First-principles data

HSE06-D3(BJ)//r²SCAN+rVV10 gives the reaction O-SiPh(OMe)2* + H2O + H2O → O-SiPh(OH)(OMe)* + MeOH + H2O (co-reactant's ligand exchange; following O-H* + SiPh(OMe)3 → O-SiPh(OMe)2* + MeOH; the grafted Si is bonded to one O of the surface) on α-cristobalite SiO2(101) with single silanols (one OH per surface Si) at 4.9 per nm² (cell cross-section 1.63 nm² parallel to the surface) (remark: not checked against measurements) a co-adsorption energy of both molecules before reaction (negative if bound) of -1.32 eV, a reaction energy (from the separated reactants to the separated products) of 0.03 eV, a reaction energy (from the separated reactants to the separated products, at the best site found) of -0.04 eV, a reaction energy (from the separated reactants to the adsorbed products, before desorption) of -0.97 eV and a desorption energy of both gaseous products of 0.99 eV.